ScGa2InN4 (P3m1), under uniaxial strain of +0.5% in the [0001] direction | PBEsol | volume 13.1 Å3/atom
GeIn2Te4 (R-3m) | PBEsol | volume 28.1 Å3/atom
Li2Ge5 (P4/mbm) | r2SCAN | volume 16.5 Å3/atom
CuAuHf2Si4 (P-4m2) | PET-MAD-S 1.6 (machine-learned potential) | volume 15.9 Å3/atom
InGaPAs (P3m1) | PBEsol | volume 24.0 Å3/atom
In3Ag7 (P3m1), under uniaxial strain of -1.6% in the [0001] direction | PET-MAD-S 1.6 (machine-learned potential) | volume 19.5 Å3/atom
trigonal GeSb4Te7, biaxially strained by -2.4% in the (0001) plane | rev-vdW-DF2 | volume 30.9 Å3/atom
Ga3PAs2 (I-4m2) | r2SCAN | volume 21.9 Å3/atom